DFT results

At the r2SCAN with half a core hole level, an O atom (neighbours Ga at 1.77 Å (which has 4 O), Ga at 1.79 Å (5 O)) in amorphous oxide of Ga and Zn in the atomic ratio 5:1 (defect-free quenched configuration #1, spectral broadening 1 eV, measured ZnO peak used as the energy calibration standard) (remark: such values missed their lab check; a learned potential made the glass) shows an oxygen K-edge photoabsorption onset (defined by σ reaching 0.25 Mb) of 531.88 eV, an E_centroid (O K-edge XAS, 528–548 eV) of 538.97 eV, an oxygen K-edge absorption peak energy (1st of 2 peaks) of 534.0 eV and an absorption peak position E_peak at the O K edge (peak 2 of 2) of 537.4 eV.
According to PBEsol ΔSCF on HSE06 geometries, an O atom (bonded to 2 Si at 1.60 to 1.64 Å with an angle of 143°; 5.0 Å from the defect's centre; 1.1 Å into the amorphous SiO2 from the Si0.75Ge0.25/SiO2 interface at the channel's upper face) at a Si vacancy with added 3 H (charge -1; 3.2 Å into the Si0.75Ge0.25 from the Si0.75Ge0.25/SiO2 interface at the channel's upper face) in a stack of HfO2/SiO2 on Si0.75Ge0.25(001) strained to Si (remark: atoms' shifts narrowly missed their lab check; one small model of the interface; the alloy is an ordered stand-in) has an O 1s BE shift vs. the mean BE inside defect-free a-SiO2 on the channel's top surface of -0.70 eV, an initial-state (ground-state) contribution to the O 1s CLS vs. the mean line in defect-free amorphous SiO2 on the upper face of the channel of -0.30 eV and a final-state (core-hole screening) term of the O 1s binding-energy shift relative to the average line in the amorphous SiO2 on the channel's top face without the defect of -0.40 eV.
At the ωB97X-D3(BJ) level, the gas-phase ligand exchange MoCp2Cl2 + SiH3N(CH3)2 → Mo(N(CH3)2)Cp2Cl + SiH3Cl shows an entropy of the singlet transition state for step 2 of 2 relative to the separated reactants at 298 K and 1 bar of -241.1 J/(mol K) and a ΔZPE‡ relative to separated reactants (singlet path, step 2 of 2) of 14.5 kJ/mol.
According to HSE06 ΔSCF, an O atom (bonded to 3 Al at 1.78 to 1.84 Å; 4.6 Å from the defect's centre; 3.6 Å into the amorphous Al2O3 from the other interface) at an O vacancy (charge +2; 5.4 Å into the amorphous Al2O3 from the interface) in a stack of amorphous Al2O3 on β-Ga2O3(-201) (remark: atoms' shifts narrowly missed their lab check; one small model of the interface; the glass has partly ordered; includes a wider rearrangement of the stack; atoms move off their sites; includes this model's interface dipole) has an O 1s XPS binding-energy shift relative to the mean peak position in defect-free β-Ga2O3 of 1.28 eV.
According to transition-state theory with Eckart tunneling on PBE0-D3(BJ)//ωB97X-D3(BJ), the reaction of GeH2F2 with HF to form GeHF3 and H2 in the gas phase (remark: the same calculation in ωB97M-V missed its lab check on rates) has a log10 k_HPL at 100 °C (k in cm³/molecule/s) of -30.6, a log10 k_HPL at 200 °C (k in cm³/molecule/s) of -26.8, a log10 k_HPL at 300 °C (k in cm³/molecule/s) of -24.3 and a log10 k_HPL at 400 °C (k in cm³/molecule/s) of -22.5.
According to DFT-r2SCAN, near-interface oxygen vacancy in a-Hf0.5Zr0.5O2/a-SiO2 (5.4 Å into the amorphous SiO2 from interface 1, total charge 0, reaction: Si-Si + H2 → Si-H + H-Si) (remark: one path at one site in one model; the products have a lower arrangement; only H's modes are counted; not checked against measurements) has a ΔZPE of the forward barrier for H of 0.093 eV, a zero-point correction to the forward migration or reaction barrier for ²H of 0.066 eV, a ZPE correction to the reverse activation energy (H) of -0.111 eV, a ZPE(transition state) − ZPE(final state) for deuterium of -0.078 eV, a ΔZPE of reaction for H of 0.204 eV and a ZPE correction to the reaction energy (D) of 0.144 eV.
According to DFT-PBEsol, the Ni interstitial in wurtzite AlN (q = +1, spin S = 1/2) (remark: sensitive to a small gap between the defect's levels) has a Ni self-force constant along the softest principal axis of 7.6 eV/Å², an on-site force constant of Ni along the intermediate principal axis of 16.9 eV/Å² and an on-site spring constant k_max of nickel in the direction of greatest stiffness of 17.8 eV/Å².
At the PBEsol ΔSCF on r2SCAN+rVV10 geometries level, a Ga atom (in CH3Ga; bonded to C, and to 3 O of the surface) of the adsorbed product of the step O-H* + O-GaMe2* → (O)2GaMe* + CH4 (earlier: GaMe3 binds at O-H and loses Me as CH4) on OH-terminated amorphous InGaZnO4 (6.9 OH nm⁻²) (coverage 0.86 × 10¹⁴ cm⁻²) (remark: not checked against measurements; one small patch, and a learned potential made the glass; the surface is metastable, as it has a lower form; the product may have lower forms) shows a ΔBE(Ga 2p3/2) relative to Ga bonded to 3 C in GaMe3(g) of -1.00 eV.